First-principles data

Compound  System  Functional  Hf-Br distance [Å]
gaseous HfBr⁻  triplet, anion of: hafnium monobromide  ωB97X-D3(BJ)  2.609